{"compound": "Pd2SbSr", "space_group": "R-3m", "method": "LDA+SOC", "remark": "doubtful: it includes the strain energy of another functional's geometry", "formation enthalpy [eV atom⁻¹]": -0.72}
{"compound": "GeSiW", "space_group": "P3_212", "method": "LAK", "formation enthalpy [eV atom⁻¹]": 0.13}
{"compound": "CdHg3Se3Te", "space_group": "Cm", "method": "DFT-LDA", "formation enthalpy [eV atom⁻¹]": -0.26}
{"compound": "Cu2LiS2Se2V", "space_group": "P2", "method": "PET-OMat-S (machine-learned potential)", "formation enthalpy [eV atom⁻¹]": -0.72}
{"compound": "InPS2Se2", "space_group": "P1", "method": "r²SCAN+SOC", "formation enthalpy [eV atom⁻¹]": -0.44}
{"compound": "BaAgBiSe3", "space_group": "P21/m", "method": "SCAN+rVV10", "remark": "doubtful: it includes the strain energy of another functional's geometry", "formation enthalpy [eV atom⁻¹]": -0.95}
{"compound": "Cd2MgS4Zn", "space_group": "R3m", "method": "HSE", "formation enthalpy [eV atom⁻¹]": -1.01}
{"compound": "BeCd2S2Se2Zn", "space_group": "Pm", "method": "DFT-LDA", "remark": "doubtful: it includes the strain energy of another functional's geometry", "formation enthalpy [eV atom⁻¹]": -0.70}
{"compound": "PtCu2Al2", "space_group": "Cm", "method": "DFT-LDA", "remark": "doubtful: it includes the strain energy of another functional's geometry", "formation enthalpy [eV atom⁻¹]": -0.51}
{"compound": "CdHgSe4Zn2", "space_group": "R3m", "method": "SevenNet-0 (machine-learned potential)", "formation enthalpy [eV atom⁻¹]": -0.55}
{"compound": "LaN2Ti", "space_group": "R-3m", "method": "r²SCAN+SOC", "formation enthalpy [eV atom⁻¹]": -1.55}
{"compound": "Ga2NiRhSr", "space_group": "I-4m2", "method": "TM", "formation enthalpy [eV atom⁻¹]": -0.49}
{"compound": "CrVZr2", "space_group": "R-3m", "method": "r²SCAN", "remark": "doubtful", "formation enthalpy [eV atom⁻¹]": 0.08}
{"compound": "Sn3Ge3Si4", "space_group": "R3m", "method": "N12", "formation enthalpy [eV atom⁻¹]": 0.13}
{"compound": "AgLiSe", "space_group": "F-43m", "method": "PET-OMAD-S (machine-learned potential)", "formation enthalpy [eV atom⁻¹]": -0.64}
{"compound": "Nb2PtS4Se2", "space_group": "P3m1", "method": "r²SCAN+D3(BJ)", "formation enthalpy [eV atom⁻¹]": -0.92}
{"compound": "Ca2NaOP", "space_group": "P4/mmm", "method": "GGA-PBEsol", "formation enthalpy [eV atom⁻¹]": -1.65}
{"compound": "CaRh2O6", "space_group": "P-31m", "method": "r²SCAN", "remark": "doubtful", "formation enthalpy [eV atom⁻¹]": -1.32}
{"compound": "Cu4MgZr", "space_group": "F-43m", "method": "r²SCAN-L", "remark": "doubtful: it includes the strain energy of another functional's geometry", "formation enthalpy [eV atom⁻¹]": -0.15}
{"compound": "BaP4Pd2", "space_group": "I4/mmm", "method": "WC", "formation enthalpy [eV atom⁻¹]": -0.72}
{"compound": "La6Sb2Se3S", "space_group": "C2", "method": "PET-OMat-S (machine-learned potential)", "formation enthalpy [eV atom⁻¹]": -1.76}
{"compound": "PbSbTi2Zr2", "space_group": "I4mm", "method": "PET-OMAD-S (machine-learned potential)", "formation enthalpy [eV atom⁻¹]": -0.47}
{"compound": "Nb2P4TaW", "space_group": "Pmm2", "method": "r²SCAN", "formation enthalpy [eV atom⁻¹]": -0.92}
{"compound": "IrPt3Si8", "space_group": "Pm-3m", "method": "GGA-PBEsol", "formation enthalpy [eV atom⁻¹]": -0.56}
{"compound": "GaO2V", "space_group": "R-3m", "method": "rMS-RPBEl", "remark": "doubtful: the cells may be in different spin or electronic states, so their differences needn't come from the stated change", "formation enthalpy [eV atom⁻¹]": -1.56}
{"compound": "ordered InAs0.5Sb0.5", "space_group": "R-3m", "method": "HSE", "remark": "doubtful: it includes the strain energy of another functional's geometry", "formation enthalpy [eV atom⁻¹]": -0.05}
{"compound": "Sc3Sb2S", "space_group": "P-3m1", "method": "GGA-PBEsol", "formation enthalpy [eV atom⁻¹]": -1.29}
{"compound": "AgCa2Ga", "space_group": "P4/mmm", "method": "r²SCAN", "formation enthalpy [eV atom⁻¹]": -0.38}
{"compound": "Ag7Al", "space_group": "Fm-3m", "method": "r²SCAN", "formation enthalpy [eV atom⁻¹]": -0.02}
{"compound": "GeMg3O", "space_group": "Imma", "method": "TPSS", "remark": "doubtful: it includes the strain energy of another functional's geometry", "formation enthalpy [eV atom⁻¹]": -1.16}
{"compound": "Al3Ga3InP7", "space_group": "R3m", "method": "PET-OMAD-S (machine-learned potential)", "formation enthalpy [eV atom⁻¹]": -0.43}
{"compound": "Fr2PI5", "space_group": "I4mm", "method": "r²SCAN+D3(BJ)-ATM", "formation enthalpy [eV atom⁻¹]": -1.12}